{"formula": "RuNiAl2", "sg": "P4/mmm, No. 123", "xc": "optB86b-vdW", "volume [Å³/atom]": 12.7}